Computed values

When Tc3Sr2BaO9 (space group I4/mmm) is calculated with HSE06, the calculated band gap is 2.9 eV. We ran r²SCAN+U on MoNi2O4 (space group Fd-3m) and found that its calculated band gap is 2.0 eV. When WInBiSe5 (space group P3) is calculated with r²SCAN+rVV10, the calculated band gap is 0.9 eV. We ran HSE06 on PbOs2O6 (space group P4/mmm) and found that its calculated band gap is 1.6 eV. We ran r2SCAN on MoBa2N2 (space group I4/mmm) and found that its calculated band gap is 0.0 eV. When BeGeO3 (space group Cmcm) is calculated with G0W0 with spin-orbit coupling, the calculated band gap is 5.5 eV. We ran r2SCAN on FeB-type ZrGe and found that its calculated band gap is 0.0 eV. In experiments on ZrGe (Pnma), the band gap is 0 eV (metallic, no gap). When Al3CO2 (space group P3) is calculated with r²SCAN+rVV10, the calculated band gap is 0.7 eV. We ran HSE06 on AgMg2F6 (space group C2/m) and found that its calculated band gap is 2.7 eV. We ran HSE06 on YCaNTe (space group R3m) and found that its calculated band gap is 0.6 eV. We ran HSE06 on RuCu2O5 (space group P2/m) and found that its calculated band gap is 0.0 eV. When 4H-Ge (space group P63/mmc) is calculated with HSE06, the calculated band gap is 0.6 eV. When TiKO2 (space group R-3m) is calculated with r2SCAN, the calculated band gap is 0.0 eV. When PdNiF4 (space group P2_1) is calculated with r²SCAN+U, the calculated band gap is 0.3 eV. We ran G0W0 with spin-orbit coupling on ilmenite-type BiNaO3 and found that its calculated band gap is 3.0 eV. In experiments on it, the band gap is 2.53 eV. We ran r²SCAN+rVV10 on Hg2Cu2O5 (space group P-1) and found that its calculated band gap is 0.2 eV. We ran HSE06 on GeSiH2 (space group P-3m1) and found that its calculated band gap is 2.2 eV. When ZnSr4O5 (space group Pnma) is calculated with r2SCAN, the calculated band gap is 3.0 eV. We ran HSE06 on K8Pb2O9 (space group P1) and found that its calculated band gap is 2.6 eV. When Al2Mn5K3Ge2O18 (space group P1) is calculated with r²SCAN+rVV10, the calculated band gap is 0.8 eV. We ran GW (G₀W₀@r²SCAN) on RbLiN2O6 (space group I-42d) and found that its calculated band gap is 8.2 eV. When wurtzite-derived Mg2SbN3 (space group Cmc2_1) is calculated with r2SCAN, the calculated band gap is 2.0 eV. When Ta3AlN6 (space group I4_1/amd) is calculated with r2SCAN, the calculated band gap is 0.4 eV. We ran HSE06 on MnVH4 (space group P4/mmm) and found that its calculated band gap is 0.0 eV. When AlPS4 (space group P-42c) is calculated with DD-RSH-CAM, the calculated band gap is 4.5 eV. We ran HSE06 on h-BN-type ZnO (space group P63/mmc) and found that its calculated band gap is 2.7 eV. In the lab, ZnO (hexagonal) shows a band gap of 3.3 eV (298 K, direct, approximate). We ran GW (G₀W₀@HSE06) on TlCd3O5H4F3 (space group P1) and found that its calculated band gap is 3.8 eV. We ran r2SCAN on BaLaNbO5 (space group P-1) and found that its calculated band gap is 3.1 eV. When CoIr2Te4 (space group Fd-3m) is calculated with HSE06, the calculated band gap is 0.8 eV. When Cu4RhMn2 (space group Cmmm) is calculated with r2SCAN, the calculated band gap is 0.0 eV. We ran r2SCAN on CuSrF4 (space group Pnma) and found that its calculated band gap is 1.4 eV. When Sb2Se3 (space group P31m) is calculated with HSE06, the calculated band gap is 1.4 eV. In the lab, Sb2Se3 (phase not stated) shows a band gap of 1.2 eV (direct, approximate value).